Computed values

Calculations on a fluorine–lanthanum defect pair (F_O–La_Hf) in o-HfO2 [Pca21] (charge +1, spin 1/2, on the O site with 3 Hf at a mean 2.10 Å, about C1 symmetry, nucleus: O with 3 Hf at 2.03 to 2.14 Å, 4.54 Å from the atom with the most spin) with r2SCAN on HSE06 geometries (remark: a lower, rearranged state exists; the electron may be partly the host's own; in a test radical the isotropic part was over 25% off the all-electron value) yield an isotropic ¹⁷O HFCC of -4.29 MHz and a ¹⁷O anisotropic hfi parameter (A∥ − a)/2 of -4.74 MHz. With PBEsol on HSE06 geometries, we obtain for a technetium dopant on a zirconium site (Tc_Zr) in monoclinic ZrO2 (charge 0, spin 3/2, about C1 symmetry, nucleus: O with 1 Tc at 1.94 Å and 2 Zr at 2.07 to 2.18 Å, 1.94 Å from the atom with the most spin) an isotropic ¹⁷O HFCC of -0.44 MHz, a ¹⁷O anisotropic hfi parameter (A∥ − a)/2 of 3.53 MHz, a ¹⁷O quadrupole coupling constant of -2.67 MHz and an atomic spin population (Voronoi partitioning) of 0.138 electrons. Calculations on a hafnium–vacancy defect pair (Hf_Al–V_Al) in θ-Al2O3 [C2/m] (charge +1, spin 3/2, on the Al site with 4 O at a mean 1.77 Å and the Al site with 4 O at a mean 1.77 Å, about Cs symmetry, nucleus: O with 1 Al at 1.81 Å and 1 Hf at 1.98 Å, 2.92 Å from the atom with the most spin) with DD-PBE0 on HSE06 geometries (remark: the ground state is unsure) yield an isotropic ¹⁷O HFCC of -24.8 MHz, a ¹⁷O anisotropic hfi parameter (A∥ − a)/2 of -38.9 MHz, a ¹⁷O quadrupole coupling constant of -14.0 MHz and an atomic spin population (Voronoi partitioning) of 0.761 electrons. With HSE06, we obtain for a lanthanum–silicon defect pair (La_Zr–Si_Hf) in ordered Hf0.5Zr0.5O2 [Pc] (polar orthorhombic phase, Hf and Zr in alternate (001) planes, charge 0, spin 1/2, about C1 symmetry, nucleus: O with 1 Hf at 1.99 Å, 1 Zr at 2.05 Å and 1 O at 2.19 Å, with the most spin) (remark: a lower, rearranged state exists) an isotropic ¹⁷O HFCC of -44.7 MHz, a ¹⁷O anisotropic hfi parameter (A∥ − a)/2 of -95.8 MHz, a ¹⁷O quadrupole coupling constant of -10.2 MHz, an EFG asymmetry parameter η of 0.33, an atomic spin population (Voronoi partitioning) of 0.602 electrons and a site-projected net spin of s character (PAW sphere) of 0.010 electrons.